Relaxed structures from a DFT study of a Si vacancy near the interface of HfO2 on Si(001)

They can include metastable forms and reference structures, such as a clean host or a free molecule. Learned potentials proposed many of the starting structures, and made any amorphous part.

A periodic cell (H8Hf78O180Si207, charge +1, net moment 1 μB), relaxed in HSE06:
473
Lattice="10.8885 10.8885 0 -10.8885 10.8885 0 -0.3885 -0.5417 31.6355" pbc="T T T"
O -4.257 9.705 0.1
O 6.568 9.662 0.054
O -9.411 9.448 0.154
O 1.381 9.422 0.17
O 1.259 4.195 0.33
Si -3.186 8.452 0.435
Si 7.694 8.463 0.437
Si 0.183 10.516 0.413
O 1.15 15.036 0.416
Si 0.259 21.403 0.405
Si 5.472 10.819 0.526
Si 2.461 3.107 0.577
Si -5.292 10.902 0.588
Si 2.395 13.99 0.61
Si -4.999 4.986 0.743
Si 0.023 5.216 0.668
Si -8.339 8.341 0.705
Si 2.436 8.287 0.696
Si 0.013 16.167 0.732
Si 7.512 14.098 0.792
Si -4.913 15.914 0.829
Si -3.204 14.273 1.059
Si 1.291 1.356 1.71
Si -1.487 9.503 1.748
Si 9.422 9.509 1.724
Si 1.219 12.25 1.719
Si 4.064 4.143 1.943
Si -4.141 6.828 1.901
Si -6.82 9.626 1.909
Si 3.954 9.585 1.877
Si 6.632 12.277 1.95
Si 4.032 15 1.939
Si -1.525 4.06 1.963
Si 1.192 6.79 1.966
Si 6.773 6.901 2.005
Si -4.146 12.363 2.023
Si 1.262 17.73 1.953
Si -1.48 15.28 2.324
Si -0.116 2.623 3.176
Si -5.529 8.175 3.246
Si -0.199 8.171 3.236
Si 5.262 8.188 3.236
Si -2.754 10.898 3.209
Si 2.557 10.945 3.2
Si 8.097 10.876 3.156
Si -8.255 10.963 3.194
Si -0.12 13.578 3.233
Si -0.153 19.087 3.194
Si -2.794 5.504 3.313
Si 2.633 5.466 3.268
Si 5.27 13.584 3.332
Si 2.682 16.389 3.265
Si -5.574 13.649 3.356
Si -2.77 16.818 3.736
Si 1.24 4.038 4.536
Si 6.726 9.482 4.511
Si -9.657 9.555 4.524
Si 1.337 14.908 4.524
Si -4.203 4.093 4.599
Si -6.89 6.84 4.635
Si 3.935 6.829 4.64
Si -4.148 9.542 4.565
Si 1.199 9.547 4.551
Si -1.451 12.237 4.621
Si 3.935 12.202 4.636
Si 9.42 12.197 4.573
Si -1.46 6.825 4.676
Si -6.942 12.269 4.66
Si -4.199 15.092 4.662
Si -2.856 18.738 5.651
Si -2.837 2.692 5.917
Si -0.091 5.406 5.937
Si -8.298 8.197 5.911
Si 2.545 8.181 5.942
Si 5.357 10.824 5.926
Si 10.739 10.819 5.93
Si -5.55 10.868 5.931
Si -2.869 13.602 5.925
Si 2.536 2.696 5.971
Si -5.552 5.443 5.973
Si 5.232 5.421 6.017
Si -2.847 8.187 5.977
Si -0.128 10.87 5.973
Si 2.625 13.582 6.014
Si 0.104 16.102 6.095
Si -1.517 20.199 7.126
Si 1.181 1.312 7.298
Si -1.479 4.053 7.272
Si -4.201 6.813 7.314
Si 1.229 6.782 7.318
Si 6.658 6.784 7.26
Si -6.929 9.52 7.283
Si -1.493 9.523 7.343
Si 3.953 9.503 7.275
Si -4.222 12.239 7.308
Si 1.225 12.233 7.316
Si 6.693 12.202 7.277
Si -1.524 14.944 7.292
Si 3.989 14.954 7.333
Si 1.269 17.709 7.308
Si 3.884 4.044 7.35
Si -0.154 2.687 8.648
Si -2.832 5.426 8.621
Si 5.298 8.136 8.632
Si 8.036 10.746 8.563
Si -8.308 10.866 8.623
Si 2.603 10.864 8.635
Si -2.864 16.334 8.627
Si -0.167 19.003 8.644
Si 2.559 5.421 8.709
Si -5.594 8.148 8.651
Si -0.147 8.134 8.677
Si -2.872 10.877 8.685
Si -5.6 13.578 8.671
Si -0.12 13.595 8.666
Si 5.341 13.557 8.669
Si 2.609 16.289 8.691
Si -1.509 1.28 9.943
Si 1.187 4.036 10.041
Si -4.186 4.075 9.974
Si -6.923 6.789 10.034
Si -1.505 6.757 10.027
Si 3.966 6.773 10.024
Si -9.662 9.496 9.965
Si -4.26 9.503 10.027
Si 1.246 9.504 9.988
Si 6.637 9.483 9.997
Si -6.982 12.209 10.014
Si 3.929 12.213 10.009
Si -1.507 12.252 10.018
Si 1.213 14.946 10.044
Si -4.213 14.97 9.976
Si -1.508 17.64 10.023
Si -0.117 -0.023 11.318
Si -2.841 2.701 11.306
Si -0.104 10.883 11.329
Si -2.856 13.643 11.347
Si 2.556 2.671 11.392
Si -5.559 5.385 11.365
Si -0.153 5.402 11.408
Si 5.322 5.395 11.376
Si -8.318 8.147 11.353
Si -2.922 8.089 11.353
Si 2.592 8.147 11.357
Si 7.966 8.085 11.351
Si 5.263 10.844 11.369
Si -5.646 10.852 11.382
Si 2.574 13.559 11.391
Si -0.148 16.298 11.409
Si -1.516 9.495 12.572
Si 9.371 9.486 12.574
Si -4.293 12.315 12.619
Si 6.603 12.308 12.612
Si 3.951 4.025 12.71
Si 1.263 6.763 12.71
Si 3.959 14.917 12.711
Si 1.259 17.656 12.719
Si 1.202 1.313 12.774
Si -1.511 4.029 12.765
Si -4.248 6.726 12.788
Si 6.643 6.726 12.795
Si -6.998 9.481 12.776
Si 3.907 9.481 12.774
Si 1.213 12.211 12.782
Si -1.509 14.946 12.79
Si -2.891 10.925 13.794
Si 7.999 10.92 13.796
Si -0.181 8.145 13.935
Si -0.188 19.032 13.946
Si 2.657 5.401 14.081
Si -5.661 8.075 14.122
Si 5.234 8.077 14.129
Si -5.608 13.58 14.121
Si 5.287 13.575 14.115
Si 2.658 16.289 14.081
Si -0.117 2.711 14.152
Si -2.883 5.349 14.175
Si -8.341 10.851 14.178
Si 2.559 10.851 14.176
Si -0.115 13.606 14.157
Si -2.881 16.256 14.196
Si -4.21 9.589 15.132
Si 6.683 9.59 15.14
Si -1.641 1.312 15.282
Si -1.64 12.202 15.282
Si -1.418 6.762 15.373
Si -9.764 9.415 15.414
Si 1.129 9.414 15.408
Si -1.416 17.657 15.394
Si 1.311 4.086 15.493
Si -6.924 12.19 15.54
Si 3.971 12.19 15.539
Si 1.313 14.977 15.498
Si -4.288 4.02 15.582
Si -6.958 6.713 15.611
Si 3.93 6.712 15.612
Si -4.289 14.911 15.587
Si -2.778 8.336 16.412
Si 8.11 8.341 16.424
Si -0.563 10.588 16.541
Si 10.324 10.591 16.546
Si 1.988 7.605 16.625
Si 1.991 18.496 16.628
Si 0.33 5.859 16.688
Si -5.34 10.869 16.73
Si 5.551 10.872 16.735
Si 0.336 16.75 16.695
Si -3.206 13.173 16.756
Si 7.684 13.174 16.755
Si 2.908 2.957 16.87
Si 2.911 13.845 16.87
Si 5.14 5.196 17.088
Si 5.141 16.083 17.085
O -1.71 9.474 17.178
O 9.176 9.481 17.188
O -3.904 7.654 17.319
O 6.982 7.657 17.327
O -4.252 11.991 17.289
O 6.638 11.994 17.293
O 4.027 4.012 17.538
O 4.029 14.899 17.537
H -2.507 2.824 17.946
O -5.896 9.902 17.948
H -2.511 13.709 17.95
O -0.306 0.416 18.006
H 2.187 8.032 18.027
O 4.994 9.904 17.953
O -0.304 11.298 18.003
H 2.193 18.924 18.029
O -0.044 5.415 18.192
O -0.036 16.303 18.199
O 2.339 2.313 18.258
O 2.34 13.197 18.255
O -5.164 5.753 18.509
O 5.722 5.753 18.513
Hf -4.924 7.998 19.019
Hf 5.964 8 19.026
Hf -1.672 10.226 19.288
Hf 9.217 10.228 19.292
Hf 0.985 1.396 19.442
O -3.184 8.979 19.403
O 7.705 8.981 19.411
Hf 0.986 12.283 19.442
O -9.229 10.294 19.529
O 1.66 10.295 19.531
O -6.994 7.891 19.565
O 3.894 7.892 19.567
Hf -7.225 9.999 19.698
Hf 3.664 10 19.701
O -0.325 2.836 19.772
O -0.326 13.723 19.77
Hf -0.788 4.855 19.943
O -2.32 6.149 19.853
O -2.819 11.773 19.876
O 8.071 11.774 19.878
O -6.575 11.95 19.945
O 4.318 11.948 19.944
Hf -0.789 15.743 19.944
O -2.32 17.038 19.854
O -4.936 13.901 20.039
O 5.956 13.9 20.041
Hf -6.962 14.06 20.214
Hf 3.931 14.056 20.217
O -0.796 8.748 20.298
O -0.795 19.636 20.299
Hf -4.075 4.954 20.443
Hf -4.076 15.843 20.445
O 2.464 4.564 20.485
O 2.466 15.447 20.483
O -2.396 3.774 20.631
O -5.418 9.725 20.61
O 5.47 9.721 20.617
O -2.398 14.662 20.63
O -4.385 7.123 20.725
O 6.504 7.121 20.73
O -0.413 0.379 20.763
O -0.414 11.266 20.76
Hf -4.656 11.776 20.773
Hf 6.235 11.77 20.776
O 2.075 1.981 21.05
O 4.795 5.061 21.048
O 4.797 15.945 21.047
Hf 3.316 6.616 21.129
O 2.075 12.865 21.051
Hf 3.316 17.5 21.124
Hf -2.523 7.845 21.161
Hf -2.523 18.735 21.166
Hf -1.694 2.01 21.36
Hf -1.695 12.898 21.358
O 0.317 5.278 21.531
Hf -10.054 9.574 21.461
Hf 0.835 9.578 21.464
O 0.318 16.163 21.53
O 1.495 7.646 21.575
O -7.966 10.078 21.622
O 2.923 10.078 21.625
O 1.495 18.531 21.572
O -3.304 9.902 21.892
O 7.583 9.903 21.899
O -3.587 12.824 22.174
O 7.303 12.82 22.174
O -6.862 13.776 22.242
O 4.026 13.77 22.244
Hf 1.634 3.814 22.275
O -6.49 7.667 22.308
O 4.398 7.668 22.317
Hf 1.634 14.697 22.272
O -1.776 6.361 22.423
O -1.778 17.244 22.423
O -0.244 2.82 22.547
O -4.008 4.958 22.487
O -0.244 13.705 22.544
O -4.011 15.84 22.49
O -5.662 11.364 22.636
O 5.226 11.361 22.641
Hf -5.216 9.106 22.74
Hf -7.704 11.767 22.72
Hf 3.18 11.761 22.732
O -0.733 8.742 22.841
Hf 5.672 9.108 22.754
O -0.736 19.624 22.84
O 3.014 5.439 22.929
O 3.017 16.321 22.927
Hf 0.132 6.767 22.994
Hf 0.131 17.649 22.993
O -3.498 7.971 23.244
O 7.392 7.969 23.246
Hf -5.891 15.427 23.222
Hf 5.004 15.419 23.221
O -9.844 10.623 23.264
O 1.05 10.63 23.265
O -1.682 11.652 23.395
O 9.209 11.65 23.397
O 2.012 2.253 23.659
Hf -2.296 9.756 23.706
Hf 8.594 9.755 23.712
O 2.01 13.142 23.663
Hf -3.083 6.018 24.021
O 0.835 15.927 24.05
Hf -3.084 16.904 24.021
Hf 0.188 1.48 24.079
O 0.839 5.048 24.053
Hf -4.125 12.397 24.085
Hf 0.185 12.366 24.079
Hf 6.759 12.386 24.082
O 1.609 7.723 24.345
O 1.609 18.6 24.337
O -4.254 10.373 24.441
O 6.634 10.363 24.446
O -4.908 14.153 24.397
O 6.002 14.151 24.384
O -5.188 5.997 24.514
O 5.704 5.999 24.517
O -7.602 10.641 24.467
O 3.289 10.633 24.478
O -5.935 8.579 24.737
O -0.986 6.656 24.837
O 4.951 8.574 24.758
O -0.984 17.538 24.84
Hf 2.592 5.988 24.942
Hf 2.59 16.858 24.932
O 3.645 4.239 25.084
O 3.648 15.114 25.088
O -2.366 4.427 25.209
Hf -9.263 9.582 25.205
Hf 1.631 9.585 25.232
O -2.373 15.312 25.211
O 0.219 2.857 25.535
O 0.208 13.741 25.537
O -5.782 12.249 25.588
O 5.097 12.247 25.582
O -2.063 9.61 25.695
O 8.826 9.605 25.701
Hf -0.405 4.801 25.762
Hf -6.089 10.284 25.838
O -10.167 11.296 25.784
O 0.718 11.298 25.787
O -2.921 12.418 25.76
O 7.964 12.405 25.759
Hf -0.414 15.68 25.766
O -3.274 7.034 25.863
Hf 4.795 10.279 25.861
O -3.267 17.918 25.862
Hf 5.648 7.249 26.122
Hf -5.252 7.256 26.108
Hf -6.534 13.896 26.417
Hf 4.333 13.875 26.431
O 1.386 5.634 26.534
O -7.271 6.801 26.494
O 3.632 6.798 26.511
O 1.379 16.495 26.526
Hf -1.502 7.774 26.562
Hf -1.498 18.653 26.564
O 0.315 8.729 26.713
O -7.83 9.439 26.704
O 3.053 9.46 26.74
O 0.318 19.613 26.7
Hf -3.128 3.301 26.84
Hf -3.127 14.2 26.855
O -4.986 15.097 26.92
O 5.892 15.075 26.905
O -4.706 9.194 27.039
O 6.196 9.189 27.052
Hf -2.889 10.785 27.288
Hf 7.995 10.773 27.295
Hf 0.459 1.829 27.35
O 2.483 2.705 27.354
O -1.144 3.382 27.35
Hf 0.451 12.717 27.356
O 2.465 13.577 27.359
O -1.141 14.281 27.359
O -1.008 5.991 27.506
O -1.002 16.879 27.525
O -1.077 0.484 27.862
O -6.445 11.223 27.922
O 4.472 11.216 27.931
O -1.079 11.374 27.862
O -3.781 12.622 28.022
O 7.104 12.61 28.019
Hf 2.273 6.617 28.112
Hf 2.242 17.478 28.089
O -4.87 6.766 28.156
O 6.055 6.751 28.165
O -2.009 8.896 28.211
O 8.888 8.894 28.214
O -9.473 11.088 28.531
O 1.411 11.093 28.546
Hf -7.827 9.877 28.64
O -3.096 4.356 28.722
Hf -0.103 9.717 28.694
Hf 3.082 9.903 28.697
O -3.084 15.238 28.745
O 3.619 16.165 28.711
Hf -0.107 20.602 28.68
O 3.639 5.299 28.774
O 4.692 13.838 28.771
O -6.18 13.861 28.779
Hf -5.082 4.893 28.885
Hf -5.071 15.781 28.928
O 1.63 19.294 28.928
Hf -0.847 4.613 29.02
O 1.63 8.426 28.951
O 0.493 2.957 29.092
O -3.938 10.473 29.131
O 0.481 13.844 29.104
Hf -0.86 15.495 29.051
Hf 2.465 3.606 29.181
O 1.154 5.336 29.178
Hf -4.498 8.523 29.183
Hf 6.379 8.508 29.199
O 6.948 10.463 29.153
Hf -5.284 12.051 29.243
Hf 2.454 14.488 29.184
O 1.147 16.217 29.207
Hf 5.624 12.055 29.267
O 4.424 8.606 29.377
O -6.438 8.697 29.426
O -3.397 7.438 30.536
O 7.495 7.423 30.548
O -0.677 10.242 30.533
O 10.248 10.217 30.535
O -5.492 4.839 30.816
O 4.621 11.067 30.8
O -8.126 13.318 30.756
O 2.714 13.353 30.792
O -1.099 5.087 30.931
O -6.12 11.192 30.892
O -5.372 15.737 30.887
H 7.334 13.188 30.962
O -1.124 15.952 30.979
H 2.691 7.065 31.175
H 2.786 17.981 31.19
H -3.07 13.47 31.307

A periodic cell (H8Hf78O180Si207), relaxed in HSE06:
473
Lattice="10.8885 10.8885 0 -10.8885 10.8885 0 -0.3885 -0.5417 31.6355" pbc="T T T"
O 6.466 9.532 0.017
O 1.35 9.321 0.166
O 1.181 4.14 0.325
O 1.257 20.224 0.255
Si -3.281 8.367 0.399
Si 0.182 10.453 0.387
Si 5.354 10.7 0.447
O 1.196 15.121 0.404
Si 7.672 8.402 0.468
Si -5.601 10.645 0.451
Si 0.136 21.399 0.457
Si 2.406 3.083 0.582
Si 2.384 14.006 0.59
Si -0.022 5.197 0.662
Si 2.406 8.194 0.701
Si 7.401 14.12 0.74
Si 5.785 15.896 0.732
Si -3.422 14.024 0.814
Si -0.087 16.078 0.752
Si -4.906 15.901 0.856
Si 2.154 19.059 0.963
Si 1.269 12.158 1.65
Si 1.221 1.345 1.713
Si -1.566 9.464 1.672
Si 9.281 9.568 1.786
Si -4.396 12.172 1.844
Si 6.469 12.292 1.828
Si -1.613 4.056 1.92
Si 4.017 4.145 1.92
Si -4.229 6.806 1.918
Si 3.964 9.449 1.889
Si -7.046 9.46 1.928
Si 1.144 6.741 1.982
Si -1.57 14.822 2.017
Si 3.917 15.067 1.96
Si -3.914 17.646 2.132
Si 0.779 17.68 2.285
Si -2.901 10.824 3.103
Si 7.959 11.001 3.103
Si -0.131 13.371 3.135
Si -0.178 2.648 3.154
Si -0.268 8.149 3.195
Si 5.376 8.11 3.249
Si -8.384 10.919 3.201
Si 2.576 10.869 3.166
Si -2.864 5.486 3.3
Si 2.615 5.457 3.277
Si -5.66 8.106 3.257
Si -5.658 13.552 3.27
Si 5.169 13.603 3.287
Si 2.46 16.353 3.315
Si -0.67 19.157 3.578
Si -2.472 16.262 3.655
Si 1.2 4.045 4.523
Si -4.257 9.491 4.526
Si 1.164 9.506 4.505
Si 6.693 9.593 4.502
Si -1.549 12.126 4.536
Si 1.13 14.828 4.513
Si 3.962 6.809 4.616
Si -7.027 12.225 4.626
Si 3.86 12.21 4.609
Si 9.337 12.257 4.554
Si -4.203 14.905 4.592
Si 6.598 14.979 4.575
Si 3.833 17.694 4.638
Si 1.073 20.463 4.554
Si -1.519 6.811 4.65
Si -0.509 16.174 5.569
Si -2.57 19.154 5.568
Si -2.907 2.736 5.913
Si 2.548 2.746 5.947
Si -0.13 5.417 5.919
Si 5.345 5.425 5.92
Si -2.929 8.157 5.943
Si 2.543 8.163 5.899
Si -5.653 10.81 5.905
Si -0.197 10.805 5.919
Si 5.295 10.874 5.908
Si -2.93 13.462 5.926
Si 2.49 13.557 5.949
Si 5.217 16.311 5.946
Si 2.409 19.052 5.902
Si -0.173 0.077 5.957
Si 6.86 6.843 7.044
Si 0.94 17.608 7.065
Si 3.936 9.498 7.239
Si 9.359 9.557 7.243
Si -1.562 14.862 7.21
Si 1.188 1.41 7.302
Si -1.528 4.082 7.261
Si 3.947 4.09 7.291
Si -4.295 6.792 7.277
Si 1.217 6.78 7.286
Si -7.053 9.475 7.251
Si -1.553 9.476 7.31
Si -4.302 12.143 7.294
Si 1.154 12.176 7.274
Si 6.617 12.256 7.273
Si 3.847 14.94 7.286
Si 5.383 8.125 8.492
Si -2.86 16.313 8.525
Si 2.397 16.312 8.537
Si -0.182 2.743 8.647
Si -2.899 5.44 8.601
Si -5.686 8.13 8.617
Si -0.179 8.116 8.647
Si 2.559 10.839 8.599
Si -8.358 10.877 8.604
Si 7.972 10.881 8.625
Si -5.62 13.565 8.637
Si -0.19 13.558 8.607
Si 5.238 13.593 8.641
Si -0.225 19.013 8.575
Si 2.58 5.432 8.659
Si -2.924 10.824 8.67
Si -4.258 4.088 9.948
Si 4.01 6.795 9.937
Si -9.71 9.484 9.924
Si -4.231 14.986 9.911
Si 3.826 17.648 9.934
Si -1.535 1.358 9.972
Si 1.189 4.072 10.017
Si -1.546 6.755 10.003
Si -4.325 9.467 10.002
Si 1.211 9.492 9.962
Si 6.607 9.494 9.962
Si -7.014 12.211 9.987
Si -1.551 12.226 9.979
Si 3.871 12.207 9.98
Si 1.141 14.925 9.98
Si -1.551 17.64 9.961
Si -0.154 -0.021 11.289
Si -2.889 2.751 11.309
Si -5.654 5.401 11.306
Si 5.308 5.397 11.329
Si -8.362 8.149 11.316
Si -2.965 8.082 11.333
Si 2.601 8.145 11.298
Si 7.936 8.084 11.309
Si 5.222 10.845 11.336
Si -0.146 10.873 11.302
Si -2.883 13.649 11.298
Si 2.517 13.565 11.347
Si 2.53 2.676 11.367
Si -0.171 5.419 11.385
Si -5.677 10.852 11.357
Si -0.19 16.299 11.358
Si 9.338 9.484 12.547
Si -1.551 9.489 12.551
Si -4.315 12.322 12.585
Si 6.573 12.308 12.586
Si 1.175 1.312 12.747
Si 3.933 4.032 12.677
Si -4.309 6.722 12.746
Si 1.263 6.775 12.673
Si -7.031 9.479 12.746
Si 3.879 9.485 12.749
Si 3.91 14.912 12.677
Si 1.219 17.653 12.682
Si -1.536 4.057 12.756
Si 6.618 6.73 12.761
Si 1.174 12.211 12.752
Si -1.539 14.95 12.753
Si -2.912 10.934 13.774
Si 7.975 10.924 13.775
Si -0.192 8.15 13.907
Si -0.215 19.031 13.921
Si -0.141 2.716 14.129
Si 2.642 5.405 14.055
Si -5.689 8.083 14.1
Si 5.213 8.081 14.104
Si -5.627 13.585 14.093
Si -0.143 13.614 14.13
Si 5.254 13.58 14.084
Si 2.624 16.294 14.052
Si -2.92 5.372 14.151
Si -8.365 10.853 14.156
Si 2.53 10.857 14.15
Si -2.903 16.262 14.169
Si -4.229 9.594 15.113
Si 6.664 9.592 15.124
Si -1.657 1.312 15.266
Si -1.434 6.772 15.349
Si -1.655 12.206 15.267
Si -9.788 9.414 15.392
Si 1.106 9.422 15.392
Si -1.436 17.658 15.379
Si 1.298 4.088 15.47
Si -6.938 12.19 15.518
Si 3.949 12.192 15.516
Si 1.29 14.981 15.479
Si -4.314 4.026 15.553
Si -6.983 6.712 15.587
Si 3.914 6.714 15.593
Si -4.308 14.916 15.563
Si -2.785 8.352 16.395
Si 8.1 8.351 16.411
Si -0.576 10.599 16.54
Si 10.312 10.595 16.539
Si 1.97 7.608 16.606
Si 1.973 18.498 16.613
Si 0.312 5.857 16.67
Si -5.35 10.873 16.718
Si 5.538 10.88 16.719
Si -3.221 13.181 16.735
Si 7.666 13.184 16.73
Si 0.317 16.749 16.689
Si 2.901 2.962 16.854
Si 2.895 13.848 16.851
Si 5.133 5.202 17.078
Si 5.125 16.087 17.07
O -1.727 9.491 17.173
O 9.163 9.488 17.183
O -3.905 7.658 17.302
O 6.976 7.671 17.323
O -4.265 12 17.275
O 6.621 12.008 17.275
O 4.021 4.013 17.527
O 4.015 14.901 17.521
H -2.53 2.842 17.922
O -5.892 9.907 17.945
O 4.995 9.92 17.948
H -2.526 13.717 17.93
O -0.297 0.406 18.004
H 2.177 8.031 18.009
O -0.308 11.299 18.008
H 2.19 18.929 18.012
O 2.333 2.315 18.24
O -0.048 5.406 18.178
O 2.321 13.196 18.231
O -0.043 16.302 18.198
O -5.176 5.758 18.493
O 5.721 5.755 18.504
Hf -4.909 7.992 19.01
Hf 5.979 8.005 19.032
Hf -1.673 10.233 19.3
Hf 9.231 10.225 19.301
Hf 1.002 1.393 19.442
O -3.17 8.969 19.393
O 7.726 8.972 19.418
Hf 0.997 12.289 19.445
O -9.205 10.3 19.538
O 1.68 10.309 19.535
O -6.973 7.905 19.578
O 3.912 7.914 19.562
Hf -7.197 10.009 19.706
Hf 3.686 10.019 19.703
O -0.312 2.832 19.774
O -0.316 13.726 19.784
Hf -0.766 4.851 19.944
O -2.303 6.137 19.853
O -2.812 11.785 19.896
O 8.087 11.772 19.889
O -6.56 11.967 19.94
O 4.334 11.967 19.946
O -2.302 17.031 19.871
Hf -0.767 15.743 19.959
O -4.917 13.906 20.066
O 5.978 13.906 20.056
Hf -6.953 14.072 20.212
Hf 3.948 14.072 20.232
O -0.781 8.758 20.303
O -0.778 19.638 20.32
O 2.487 4.581 20.476
Hf -4.048 4.954 20.456
O 2.49 15.466 20.495
Hf -4.05 15.847 20.464
O -2.371 3.772 20.648
O 5.496 9.739 20.617
O -5.388 9.751 20.623
O -4.367 7.118 20.717
O 6.523 7.117 20.733
O -2.377 14.663 20.659
O -0.394 0.379 20.765
O -0.401 11.272 20.769
Hf -4.648 11.811 20.79
Hf 6.25 11.791 20.785
O 2.09 1.991 21.049
O 4.818 5.076 21.05
Hf 3.333 6.639 21.12
O 2.092 12.883 21.051
O 4.823 15.955 21.062
Hf 3.349 17.521 21.149
Hf -2.508 7.85 21.164
Hf -2.508 18.737 21.183
Hf -1.665 2.008 21.374
Hf -1.673 12.897 21.385
O 0.345 5.274 21.532
Hf -10.029 9.583 21.478
Hf 0.856 9.594 21.473
O 0.34 16.171 21.546
O 1.518 7.658 21.559
O -7.94 10.076 21.628
O 2.946 10.086 21.628
O 1.524 18.539 21.592
O -3.235 9.873 21.878
O 7.622 9.883 21.908
O -3.565 12.823 22.218
O 7.333 12.815 22.196
O -6.872 13.809 22.238
Hf 1.672 3.823 22.284
O -6.451 7.682 22.333
O 4.43 7.677 22.319
O 4.043 13.783 22.251
Hf 1.662 14.711 22.287
O -1.737 6.365 22.42
O -1.748 17.251 22.445
O -3.976 4.949 22.498
O -3.989 15.825 22.516
O -0.212 2.823 22.56
O -5.654 11.374 22.648
O 5.249 11.368 22.648
O -0.219 13.716 22.562
Hf -7.698 11.752 22.743
Hf 3.198 11.764 22.744
Hf -5.167 9.127 22.753
Hf 5.703 9.117 22.768
O 3.023 5.493 22.907
O -0.676 8.745 22.851
O 3.039 16.339 22.943
O -0.691 19.634 22.871
Hf 0.168 6.773 22.986
Hf 0.162 17.659 23.014
O -3.461 7.958 23.241
Hf 5.025 15.433 23.231
Hf -5.897 15.47 23.2
O 7.415 7.959 23.258
O -9.796 10.666 23.254
O 1.093 10.666 23.265
O 9.247 11.647 23.413
O -1.639 11.656 23.415
O 2.05 2.265 23.68
Hf -2.249 9.757 23.716
Hf 8.624 9.755 23.732
O 2.043 13.161 23.678
Hf -3.028 6.011 24.025
Hf 0.222 1.49 24.095
O 0.882 5.064 24.063
Hf -4.099 12.374 24.134
Hf 0.22 12.386 24.102
Hf 6.785 12.383 24.108
O 0.865 15.938 24.078
Hf -3.042 16.897 24.051
O 1.643 7.764 24.335
O -4.174 10.362 24.382
O 6.673 10.358 24.44
O -5.046 14.102 24.419
O 5.981 14.136 24.395
O 1.635 18.624 24.362
O -5.126 5.991 24.523
O -7.578 10.638 24.506
O 3.336 10.637 24.486
O 5.763 5.973 24.559
O -0.934 6.654 24.84
O -5.88 8.604 24.767
O 4.989 8.57 24.778
Hf 2.614 6.057 24.949
O -0.948 17.534 24.865
O 3.637 4.302 24.991
Hf 2.611 16.884 24.966
O 3.685 15.149 25.1
O -2.312 4.419 25.238
Hf -9.222 9.583 25.283
Hf 1.681 9.608 25.264
O -2.36 15.305 25.283
O 0.304 2.868 25.564
O -5.705 12.165 25.625
O 5.138 12.229 25.61
O 0.25 13.757 25.567
O -2.03 9.611 25.714
O 8.869 9.611 25.724
Hf -0.342 4.808 25.778
O -3.21 7.048 25.845
O -10.148 11.295 25.794
O 0.768 11.318 25.803
O -2.905 12.416 25.802
O 7.994 12.4 25.781
Hf -0.369 15.698 25.808
Hf -6.117 10.25 25.933
Hf 4.815 10.269 25.898
O -3.212 17.943 25.863
Hf -5.186 7.25 26.102
Hf 5.71 7.254 26.146
Hf -6.462 13.917 26.206
Hf 4.396 13.892 26.411
O 3.699 6.801 26.518
O -7.214 6.853 26.481
O 1.445 5.687 26.558
Hf -1.446 7.774 26.567
O 1.426 16.566 26.574
Hf -1.45 18.664 26.596
O 0.363 8.742 26.711
O -7.839 9.51 26.812
O 3.084 9.492 26.777
O 0.361 19.616 26.754
Hf -3.054 3.28 26.88
O -4.922 4.154 26.919
Hf -3.062 14.158 26.949
O -4.981 14.958 27.014
O -4.659 9.181 27.074
O 6.246 9.18 27.073
Hf 8.04 10.744 27.338
Hf 0.519 1.816 27.373
O 2.676 2.704 27.356
O -1.072 3.379 27.376
Hf -2.846 10.721 27.36
Hf 0.514 12.724 27.386
O 2.537 13.59 27.365
O -1.074 14.289 27.408
O -0.952 5.99 27.518
O -0.976 16.887 27.55
O -1.033 0.503 27.877
O -1.029 11.383 27.871
O -6.365 11.204 28.001
O 4.535 11.193 27.951
O -4.749 6.709 28.112
O -3.738 12.541 28.096
O 7.142 12.57 28.054
Hf 2.392 17.581 28.141
Hf 2.408 6.641 28.158
O 6.164 6.696 28.163
O -1.933 8.9 28.212
O 8.93 8.908 28.237
O -9.435 11.11 28.565
O 1.478 11.102 28.559
Hf -0.025 9.716 28.679
O 3.713 16.166 28.654
Hf -0.053 20.614 28.734
O -3.038 4.311 28.753
O 3.753 5.269 28.775
Hf 3.162 9.915 28.801
O 4.763 13.823 28.81
O -3.03 15.197 28.8
Hf -5.002 4.867 28.904
Hf -7.756 9.941 28.856
Hf -0.717 4.624 29.024
O 1.68 8.44 28.974
O -9.248 8.474 29.039
Hf -5.003 15.744 29.031
O 0.616 2.973 29.066
O 0.571 13.88 29.122
Hf -0.745 15.532 29.076
Hf 2.608 3.578 29.187
O 1.273 5.337 29.193
O -6.569 8.361 29.202
Hf -4.577 8.444 29.196
O 4.403 8.418 29.249
Hf 6.393 8.447 29.222
O -3.921 10.372 29.234
O 6.957 10.417 29.21
O -6.027 13.845 29.189
Hf 2.542 14.524 29.18
O 1.251 16.274 29.209
Hf -5.208 12.013 29.343
Hf 5.67 12.033 29.293
O -3.444 7.342 30.508
O -0.641 10.217 30.508
O 7.548 7.412 30.573
O 10.218 10.252 30.564
O -6.505 10.768 30.652
O 4.446 10.834 30.653
O -5.554 4.894 30.81
O -8.159 13.263 30.781
O 2.76 13.378 30.798
O -1.073 5.12 30.905
H 7.228 13.248 30.896
H -3.493 13.208 30.986
O -5.319 15.956 30.983
O -1.099 15.998 30.975
H 2.662 6.965 31.185
H 2.302 17.604 31.548
O -4.864 8.969 31.611
